DFT results

At the DFT (r2SCAN) level, Cu3SbS3 [P212121] shows an elastic constant (C11) of 56.1 GPa, an elastic constant (C12) of 35.3 GPa, an elastic constant (C13) of 38.2 GPa, an elastic constant (C22) of 49.1 GPa, an elastic constant (C23) of 44.0 GPa and an elastic constant (C33) of 96.3 GPa.